DFT results

Q: What does PBE0-D3(BJ)/SMD//B3LYP-D4 give for the aqueous TaO(OH)<sub>2</sub>-OTaO(OH)<sub>2</sub> + HBr reaction (Ta–O cleavage, Ta<sub>2</sub>O<sub>5</sub> cluster model) (microsolvated by 3 additional H2O, c(preassociated etchant) = 1 mol/L, entering ligand first adds to the metal center) (remark: this method missed its lab check; includes the metal's uptake of water; the metal may hold too few waters; forms with a further bridge, which can be much lower, were left out)?
A: The G(TS1) − G(separated reactants) for Ta–Br formation at 25 °C is -23.0 kJ/mol.

Q: What does PBE0-D3(BJ)/SMD//B3LYP-D4 give for the oxidative attack of HO<sub>2</sub>⁻ on the Si–Si bond of the SiF<sub>3</sub>–SiH<sub>3</sub> cluster model of Si in water (microsolvated by 3 additional H2O, c(etchant) = 1 mol/L, oxidation in multiple steps) (remark: this method missed its lab check)?
A: The first transition-state Gibbs energy referenced to infinitely separated reactants (silicon–oxygen bond formation and 2 hydrogen transfers, 25 °C) is 37.2 kJ/mol, the Gibbs free energy of the first intermediate (adduct) relative to the separated reactants at 25 °C is -60.2 kJ/mol, the relative free energy ΔG of transition state 2 (Si–O bond making accompanied by 3 H transfers) at 25 °C with the separated reactants taken as zero is 2.4 kJ/mol, the Gibbs energy ΔG of the 2nd intermediate (addition complex) relative to the infinitely separated reactants at 25 °C is -26.1 kJ/mol and the Int3 adduct free energy vs. free reactants (25 °C) is -51.7 kJ/mol.

Q: What does ωB97M-V/SMD//B3LYP-D4 give for the aqueous cleavage of the Ga-N bond of Ga(OH)2(H2O)-NHGa(OH)2(H2O) (a cluster model of GaN) by F⁻ (3 further explicit waters, etchant at 1 mol/L, a path on which the metal first binds the new group) (remark: this method missed its lab check; includes the metal's uptake of water; the metal may hold too few waters; forms with a further bridge, which can be much lower, were left out)?
A: The G(TS1) − G(separated reactants) for Ga–F formation at 25 °C is 16.7 kJ/mol.

Q: What does ωB97M-V/SMD//B3LYP-D4 give for the aqueous cleavage of the Si-O bond of Si(OSiH3)2(O⁻)-OSiH3 (a cluster model of SiO2 in an alkali) by water (helped by H3PO4) (with 3 extra explicit water molecules and 1 M etchant, via an associative route) (remark: this method missed its lab check; in ωB97M-V/SMD it lies below a neighboring minimum, so is no barrier from that side)?
A: The G(TS1) − G(separated reactants) for Si–O formation at 25 °C is -4.0 kJ/mol and the Gibbs free energy of TS3 (H transfer) relative to the separated reactants at 25 °C is -2.2 kJ/mol.

Q: What does ωB97M-V/C-PCM//B3LYP-D4 give for water-induced rupture of the Ge–Ge bond in the model germanium cluster Ge(GeH<sub>3</sub>)<sub>2</sub>(OH)-GeH<sub>3</sub> with the aid of NH<sub>3</sub> in aqueous medium (with 3 extra explicit water molecules and 1 M etchant, via an associative route) (remark: this method missed its lab check; in ωB97M-V/SMD it lies below a neighboring minimum, so is no barrier from that side)?
A: The Gibbs free energy difference ΔG at 25 °C of transition state 1 (Ge-O formation accompanied by H transfer) with respect to the sum of the isolated reactants is 55.1 kJ/mol.

Q: What does ωB97M-V/SMD//B3LYP-D4 give for the aqueous Si–Ge oxidation reaction between H<sub>2</sub>O<sub>2</sub> and the Si(OH)F<sub>2</sub>–GeH<sub>3</sub> molecular cluster model of SiGe (microsolvated by 3 additional H2O, c(etchant) = 1 mol/L, oxidation in multiple steps) (remark: this method missed its lab check; in ωB97M-V/SMD it lies below a neighboring minimum, so is no barrier from that side)?
A: The Gibbs free energy difference ΔG at 25 °C of transition state 1 (Si-O formation accompanied by H transfer) with respect to the sum of the isolated reactants is 44.5 kJ/mol.

Task: estimate the r2SCAN-D4/SMD//B3LYP-D4 result for the aqueous cleavage of the Si-O bond of SiF3-OSiH3 (a cluster model of SiO2) by F⁻ (6 further explicit waters, etchant at 1 mol/L, associative path) (remark: this method missed its lab check; no saddle was found, so a constrained structure stands in for it).
Answer: G(TS1) − G(separated reactants) for Si–F formation at 25 °C 15.7 kJ/mol

Task: estimate the ωB97M-V/C-PCM//B3LYP-D4 result for H<sub>3</sub>O⁺-assisted cleavage of the Hf–O bond by HF in water for the HfF<sub>3</sub>-OHf(OH)<sub>3</sub> cluster model of HfO<sub>2</sub> (microsolvated by 3 additional H2O, c(preassociated etchant) = 1 mol/L, entering ligand first adds to the metal center) (remark: this method missed its lab check; includes the metal's uptake of water; the metal may hold too few waters; forms with a further bridge, which can be much lower, were left out).
Answer: G(TS1) − G(separated reactants) for Hf–F formation at 25 °C -161.7 kJ/mol, ΔG(separated reactants → intermediate) at 25 °C, with the bond still intact and a new ligand other than water on the metal -239.7 kJ/mol, ΔG<sub>TS2</sub> relative to the free reactants (Hf-O breaking, T = 25 °C) -206.9 kJ/mol and G(product complex) − G(separated reactants) at 25 °C -243.2 kJ/mol

Q: What does LC-ωPBE-D3(BJ)/SMD//B3LYP-D4 give for aqueous Si-N bond scission in SiF<sub>3</sub>-NHSiH<sub>3</sub> (a cluster representing silicon nitride) by H<sub>3</sub>PO<sub>4</sub> in the presence of H<sub>3</sub>O⁺ (3 additional explicit water molecules, 1 M preassociated etchant, associative pathway) (remark: this method missed its lab check; in ωB97M-V/SMD it lies below a neighboring minimum, so is no barrier from that side)?
A: The G(TS1) − G(separated reactants) for Si–O formation at 25 °C is 36.1 kJ/mol.

Task: estimate the r2SCAN-D4/SMD//B3LYP-D4 result for the aqueous cleavage of the Ta-N bond of TaO(OH)2-NHTaO(OH)2 (a cluster model of the oxidised surface of a nitride of Ta) by HO2⁻ (keeping its O-O bond) (3 further explicit waters, etchant at 1 mol/L, a path on which the metal first binds the new group) (remark: this method missed its lab check; includes the metal's uptake of water; the metal may hold too few waters; forms with a further bridge, which can be much lower, were left out).
Answer: G(TS1) − G(separated reactants) for Ta–O formation at 25 °C -137.3 kJ/mol, relative Gibbs energy of intermediate 1 (bond intact, new group other than H2O on the metal center, 25 °C, separated reactants = 0) -162.9 kJ/mol, TS2 free energy referenced to the free reactants (H-transfer step, T = 25 °C) -157.1 kJ/mol, ΔG of the second intermediate vs. separated reactants (bond intact, new ligand other than H2O on the metal, 25 °C) -195.3 kJ/mol and ΔG(separated reactants → Int3, 25 °C) with the bond unbroken and a new metal-bound group other than H₂O -207.5 kJ/mol

Q: What does ωB97M-V/C-PCM//B3LYP-D4 give for the aqueous Sn(OH)F<sub>2</sub>-OSn(OH)<sub>3</sub> + F⁻ reaction (Sn–O cleavage, SnO<sub>2</sub> cluster model) (3 additional explicit waters, etchant concentration 1 mol/L, via initial coordination of the entering group to the metal) (remark: this method missed its lab check; the vibrations don't confirm a saddle; includes the metal's uptake of water; the metal may hold too few waters; forms with a further bridge, which can be much lower, were left out)?
A: The Gibbs free energy difference ΔG at 25 °C of transition state 1 (Sn-F formation accompanied by H transfer) with respect to the sum of the isolated reactants is -126.5 kJ/mol.

Task: estimate the r2SCAN-D4/SMD//B3LYP-D4 result for the aqueous GeH<sub>2</sub>(SiH<sub>3</sub>)-SiH<sub>3</sub> + F⁻ reaction (Ge–Si cleavage, SiGe cluster model) (6 more waters included explicitly, 1 mol dm⁻³ etchant, proceeds directly with no adduct) (remark: this method missed its lab check; no saddle was found, so a constrained structure stands in for it).
Answer: Gibbs free energy change from the isolated reactants to the first transition state, where the germanium–fluorine bond forms and the germanium–silicon bond breaks, at 25 °C 166.6 kJ/mol and Gibbs free energy change ΔG on going from the separated reactants to the second TS (Ge–O bond formation) at 25 °C 169.9 kJ/mol

Q: What does ωB97M-V/C-PCM//B3LYP-D4 give for the aqueous cleavage of the Si-O bond of Si(CH3)(OH)2-OSiH3 (a cluster model of a low-k organosilicate) by water (helped by acetic acid) (with 3 extra explicit water molecules and 1 M etchant, via an associative route) (remark: this method missed its lab check; in ωB97M-V/SMD it lies below a neighboring minimum, so is no barrier from that side)?
A: The G(TS1) − G(separated reactants) for Si–O formation at 25 °C is 69.0 kJ/mol.

Task: estimate the PBE0-D3(BJ)/SMD//B3LYP-D4 result for the aqueous cleavage of the Si-O bond of Si(OSiH3)F2-OSiH3 (a cluster model of SiO2) by acid hydrolysis with H3O⁺ (1 further explicit water, etchant at 1 mol/L, associative path) (remark: this method missed its lab check; in ωB97M-V/SMD it lies below a neighboring minimum, so is no barrier from that side; with so few waters the separated reactants lie too high, so the etchant seems too reactive).
Answer: G(TS1) − G(separated reactants) for Si–O formation at 25 °C 91.8 kJ/mol

Task: estimate the ωB97M-V/SMD//B3LYP-D4 result for the aqueous Si(SiH<sub>3</sub>)<sub>3</sub>–Br + H<sub>3</sub>O⁺ acid hydrolysis reaction (Si–Br cleavage, cluster model of Si following a halogen etch) (with 4 extra explicit water molecules and 1 M etchant, via an associative route) (remark: this method missed its lab check; no saddle was found, so a constrained structure stands in for it; probably too high, as the hydronium must stay beside the bond).
Answer: G(TS1) − G(separated reactants) for Si–O formation at 25 °C 47.9 kJ/mol

Q: What does PBE0-D3(BJ)/SMD//B3LYP-D4 give for the aqueous cleavage of the Si-C bond of Si(OH)3-CH2F (a cluster model of a low-k film, as made or after a plasma) by water (3 further explicit waters, in pure water, associative path) (remark: this method missed its lab check; in ωB97M-V/SMD it lies below a neighboring minimum, so is no barrier from that side)?
A: The first transition-state Gibbs energy referenced to infinitely separated reactants (silicon–oxygen bond formation and 2 hydrogen transfers, 25 °C) is 77.7 kJ/mol.